First-principles data

1. gaseous BHMe2, name: dimethylborane: binary-encounter-Bethe (BEB) theory on G0W0 levels//ωB97X-D3(BJ) (remark: not checked against measurements) total electron-impact ionization cross section at 100 eV 8.49 Å², total electron-impact ionization cross section at 200 eV 6.60 Å², total electron-impact ionization cross section at 500 eV 3.80 Å², total electron-impact ionization cross section at 1000 eV 2.29 Å²
2. gaseous CH3C≡CH, name: propyne: binary-encounter-Bethe (BEB) theory on G0W0 levels//ωB97X-D3(BJ) (remark: not checked against measurements) total electron-impact ionization cross section at 100 eV 7.16 Å², total electron-impact ionization cross section at 200 eV 5.63 Å², total electron-impact ionization cross section at 500 eV 3.28 Å², total electron-impact ionization cross section at 1000 eV 1.98 Å²
3. gaseous LaCl3(NH3), name: amminetrichlorolanthanum: binary-encounter-Bethe (BEB) theory on G0W0 levels//ωB97X-D3(BJ) (remark: not checked against measurements) total electron-impact ionization cross section at 100 eV 18.5 Å², total electron-impact ionization cross section at 200 eV 14.2 Å², total electron-impact ionization cross section at 500 eV 8.08 Å², total electron-impact ionization cross section at 1000 eV 4.84 Å²
4. gaseous Cl2, name: chlorine: binary-encounter-Bethe (BEB) theory on G0W0 levels//ωB97X-D3(BJ) (remark: not checked against measurements) total electron-impact ionization cross section at 100 eV 6.45 Å², total electron-impact ionization cross section at 200 eV 4.97 Å², total electron-impact ionization cross section at 500 eV 2.84 Å², total electron-impact ionization cross section at 1000 eV 1.70 Å²
5. gaseous MoO2Br2, name: dibromodioxomolybdenum: binary-encounter-Bethe (BEB) theory on G0W0 levels//ωB97X-D3(BJ) (remark: not checked against measurements) total electron-impact ionization cross section at 100 eV 14.5 Å², total electron-impact ionization cross section at 200 eV 11.7 Å², total electron-impact ionization cross section at 500 eV 6.92 Å², total electron-impact ionization cross section at 1000 eV 4.22 Å²
6. gaseous GaCl2(OSiMe3), name: dichloro(trimethylsiloxo)gallium: binary-encounter-Bethe (BEB) theory on G0W0 levels//ωB97X-D3(BJ) (remark: not checked against measurements) total electron-impact ionization cross section at 100 eV 22.5 Å², total electron-impact ionization cross section at 200 eV 18.0 Å², total electron-impact ionization cross section at 500 eV 10.7 Å², total electron-impact ionization cross section at 1000 eV 6.60 Å²
7. gaseous POBr, name: bromooxophosphorus: binary-encounter-Bethe (BEB) theory on G0W0 levels//ωB97X-D3(BJ) (remark: not checked against measurements) total electron-impact ionization cross section at 100 eV 8.32 Å², total electron-impact ionization cross section at 200 eV 6.51 Å², total electron-impact ionization cross section at 500 eV 3.78 Å², total electron-impact ionization cross section at 1000 eV 2.27 Å²
8. gaseous NbCl4(NHMe), name: tetrachloro(methylamido)niobium: binary-encounter-Bethe (BEB) theory on G0W0 levels//ωB97X-D3(BJ) (remark: not checked against measurements) total electron-impact ionization cross section at 100 eV 22.9 Å², total electron-impact ionization cross section at 200 eV 17.8 Å², total electron-impact ionization cross section at 500 eV 10.3 Å², total electron-impact ionization cross section at 1000 eV 6.20 Å²
9. gaseous ZnMeF, name: fluoro(methyl)zinc: binary-encounter-Bethe (BEB) theory on G0W0 levels//ωB97X-D3(BJ) (remark: not checked against measurements) total electron-impact ionization cross section at 100 eV 7.29 Å², total electron-impact ionization cross section at 200 eV 6.48 Å², total electron-impact ionization cross section at 500 eV 4.34 Å², total electron-impact ionization cross section at 1000 eV 2.82 Å²
10. gaseous Si(iPr)F3, name: trifluoro(isopropyl)silane: binary-encounter-Bethe (BEB) theory on G0W0 levels//ωB97X-D3(BJ) (remark: not checked against measurements) total electron-impact ionization cross section at 100 eV 13.7 Å², total electron-impact ionization cross section at 200 eV 11.6 Å², total electron-impact ionization cross section at 500 eV 7.20 Å², total electron-impact ionization cross section at 1000 eV 4.47 Å²
11. gaseous GeHF2, name: difluorogermyl radical: binary-encounter-Bethe (BEB) theory on G0W0 levels//ωB97X-D3(BJ) (remark: not checked against measurements) total electron-impact ionization cross section at 100 eV 5.68 Å², total electron-impact ionization cross section at 200 eV 4.92 Å², total electron-impact ionization cross section at 500 eV 3.11 Å², total electron-impact ionization cross section at 1000 eV 1.94 Å²
12. gaseous SnCl(OH), name: chloro(hydroxo)tin: binary-encounter-Bethe (BEB) theory on G0W0 levels//ωB97X-D3(BJ) (remark: not checked against measurements) total electron-impact ionization cross section at 100 eV 9.09 Å², total electron-impact ionization cross section at 200 eV 7.05 Å², total electron-impact ionization cross section at 500 eV 4.06 Å², total electron-impact ionization cross section at 1000 eV 2.44 Å²